Simulation summary

When BaRhPtIn$_{2}$ [P4/nmm, No. 129] is calculated with DFT (r2SCAN), the density of states within about 0.2 eV of the Fermi energy is 0.448 states/eV per atom.
When the (010) surface of Ca$_{2}$Ni [Pnma, No. 62] (slab thickness = 7.9 Å) is calculated with hybrid DFT (HSE06), the density of states within about 0.2 eV of the Fermi energy is 0.521 states/eV per atom.
We ran DFT (r2SCAN) on the (10-10) surface of Y6GaSb2 [P-62m] (21.2 Å film) and found that its density of states within about 0.2 eV of the Fermi energy is 1.167 states/eV per atom.
When the (11-20) surface of NiCu$_{2}$Al [R3m, No. 160] (slab thickness = 6.5 Å) is calculated with DFT (LDA), the density of states within about 0.2 eV of the Fermi energy is 0.585 states/eV per atom.
When the (100) surface of BaFeP [P4/nmm] (11.4 Å film) is calculated with DFT (r2SCAN), the density of states within about 0.2 eV of the Fermi energy is 0.889 states/eV per atom.
When the (11-20) surface of HfTiV2N4 [R3m] (6.0 Å film) is calculated with r2SCAN+SOC, the density of states within about 0.2 eV of the Fermi energy is 0.549 states/eV per atom.
We ran DFT (PBEsol) on the (100) surface of ScCuB [Cmcm] (3.4 Å film) and found that its density of states within about 0.2 eV of the Fermi energy is 1.069 states/eV per atom.
We ran DFT (r2SCAN) on the (110) surface of Pd$_{7}$Al$_{3}$ [C2/m, No. 12] (slab thickness = 11.6 Å) and found that its density of states within about 0.2 eV of the Fermi energy is 0.323 states/eV per atom.
We ran hybrid DFT (HSE06) on a (0001) film of Ir2In3 (about 11 Å thick, with Ga for the outermost In) and found that its density of states within about 0.2 eV of the Fermi energy is 0.385 states/eV per atom.
We ran hybrid DFT (HSE06) on Mn$_{4}$RhCo$_{3}$ [I4/mmm, No. 139] and found that its density of states within about 0.2 eV of the Fermi energy is 0.451 states/eV per atom, its degree of spin polarisation around E$_{F}$ is -45.77 % and its largest on-site spin moment is 3.814 Bohr magnetons.
We ran HSE12s on a (001)-oriented film of HfNb$_{2}$Ge (about 8 Å thick, orientation given in the ordered crystal's axes, with zirconium in place of the outermost niobium) and found that its density of states within about 0.2 eV of the Fermi energy is 0.839 states/eV per atom.
We ran DFT (r2SCAN) on the (110) surface of YInBi2 [P4/mmm] (5.9 Å film) and found that its density of states within about 0.2 eV of the Fermi energy is 0.495 states/eV per atom.
When the (110) surface of CsCl-type YAl (slab thickness = 10.1 Å) is calculated with r2SCAN-L, the density of states within about 0.2 eV of the Fermi energy is 0.604 states/eV per atom.
When the (11-20) surface of Zr$_{6}$AlO [R-3, No. 148] (slab thickness = 8.4 Å) is calculated with DFT (PBEsol), the density of states within about 0.2 eV of the Fermi energy is 1.123 states/eV per atom.
We ran DFT (PBEsol) on the (001) surface of ZrTa4C5 [I4/mmm] (11.2 Å film) and found that its density of states within about 0.2 eV of the Fermi energy is 0.518 states/eV per atom.
When the (010) surface of IrRhAl$_{4}$ [C2/m, No. 12] (slab thickness = 3.6 Å) is calculated with hybrid DFT (HSE06) (remark: doubtful), the density of states within about 0.2 eV of the Fermi energy is 0.255 states/eV per atom.
When IrCu3Al6 [P3m1] is calculated with OFR2, the density of states within about 0.2 eV of the Fermi energy is 0.175 states/eV per atom.
When the (11-20) surface of Ni$_{2}$SnSb [P-6m2, No. 187] (slab thickness = 7.8 Å) is calculated with r2SCAN+rVV10, the density of states within about 0.2 eV of the Fermi energy is 0.692 states/eV per atom.
When the (101) surface of Mg$_{2}$HfZn$_{3}$ [P4/mmm, No. 123] (slab thickness = 12.0 Å) is calculated with r2SCAN+D3(BJ)-ATM+SOC, the density of states within about 0.2 eV of the Fermi energy is 0.491 states/eV per atom.
We ran r2SCAN+rVV10 on the (10-10) surface of MnNiSe$_{2}$ [P-3m1, No. 164] (slab thickness = 9.4 Å) and found that its density of states within about 0.2 eV of the Fermi energy is 0.678 states/eV per atom, its degree of spin polarisation around E$_{F}$ is -7.81 % and its largest on-site spin moment is 4.526 Bohr magnetons.
When Y2IrNi [P21/m] is calculated with HSE12+SOC, the density of states within about 0.2 eV of the Fermi energy is 0.396 states/eV per atom.
When the (010) surface of La6Co2N [C2/m] (7.7 Å film) is calculated with BEEF-vdW, the density of states within about 0.2 eV of the Fermi energy is 1.246 states/eV per atom.
When a (110)-oriented film of TaNbWMo (t ≈ 9 Å, outermost Mo atoms replaced with Cu) is calculated with DFT (PBEsol), the density of states within about 0.2 eV of the Fermi energy is 0.831 states/eV per atom.
When the (001) surface of Mo$_{6}$Ag [Fmmm, No. 69] (slab thickness = 15.8 Å) is calculated with DFT (r2SCAN), the density of states within about 0.2 eV of the Fermi energy is 0.691 states/eV per atom.